{"compound": "SnTi6Sb2", "space_group": "P-62m", "method": "SevenNet-l3i5 (machine-learned potential)", "remark": "doubtful: it relaxed to a cell whose proportions differ from the given one's by over 8%", "bulk modulus B [GPa]": 117}
{"compound": "TiCu3S2Te2", "space_group": "Cmm2", "method": "GGA-PBEsol", "bulk modulus B [GPa]": 36}
{"compound": "Al2GaAs3", "space_group": "Immm", "method": "GGA-PBEsol", "bulk modulus B [GPa]": 86}
{"compound": "Ti4CN3", "space_group": "Cmmm", "method": "r²SCAN", "bulk modulus B [GPa]": 287}
{"compound": "Co2MgSr3O6", "space_group": "C2", "method": "MACE-MPA-0 (machine-learned potential)", "remark": "not the ground state", "bulk modulus B [GPa]": 79}
{"compound": "TiPtAl2", "space_group": "P4/mmm", "method": "GGA-PBEsol", "bulk modulus B [GPa]": 150}
{"compound": "AgBa2P", "space_group": "R3m", "method": "PET-OMat-S (machine-learned potential)", "bulk modulus B [GPa]": 21}
{"compound": "Ga7N2P5", "space_group": "R3m", "method": "SevenNet-l3i5 (machine-learned potential)", "bulk modulus B [GPa]": 87}
{"compound": "CdMn2Si", "space_group": "P4/mmm", "method": "GGA-PBEsol", "bulk modulus B [GPa]": 147}
{"compound": "PbH2CdO2Cl2", "space_group": "P3m1", "method": "WC", "bulk modulus B [GPa]": 53}
{"compound": "Ga3Ca", "space_group": "Pm-3m", "method": "HSEsol", "bulk modulus B [GPa]": 53}
{"compound": "ZnTi4C2Sb", "space_group": "P-6m2", "method": "GGA-PBEsol", "bulk modulus B [GPa]": 138}
{"compound": "ZnMgLi2", "space_group": "Fm-3m", "method": "PET-OMAD-S (machine-learned potential)", "bulk modulus B [GPa]": 32}
{"compound": "Al5GaN3As3", "space_group": "P3m1", "method": "PET-OMAD-S (machine-learned potential)", "bulk modulus B [GPa]": 98}
{"compound": "Cu2CaGeSi", "space_group": "I4mm", "method": "GGA-PBEsol", "bulk modulus B [GPa]": 96}
{"compound": "Hg4SeTe3", "space_group": "Amm2", "method": "GGA-PBEsol", "bulk modulus B [GPa]": 44}
{"compound": "MgCaCs2P2", "space_group": "P-4m2", "method": "GGA-PBEsol", "bulk modulus B [GPa]": 25}
{"compound": "Si3SnO6", "space_group": "R-3m", "method": "GGA-PBEsol", "bulk modulus B [GPa]": 106}
{"compound": "Ga7NP3Bi3", "space_group": "R3m", "method": "PET-OMat-S (machine-learned potential)", "bulk modulus B [GPa]": 47}
{"compound": "Hf3Zr3Ge2Si", "space_group": "P-62m", "method": "GGA-PBEsol", "bulk modulus B [GPa]": 138}
{"compound": "WPb2CaO6", "space_group": "C2/m", "method": "GGA-PBEsol", "bulk modulus B [GPa]": 114}
{"compound": "RhSrO6I", "space_group": "P312", "method": "GGA-PBEsol", "bulk modulus B [GPa]": 102}
{"compound": "SrSnWO6", "space_group": "P312", "method": "GGA-PBEsol", "bulk modulus B [GPa]": 93}
{"compound": "Ga3Sr2Ge", "space_group": "Pmm2", "method": "PET-OMat-S (machine-learned potential)", "bulk modulus B [GPa]": 42}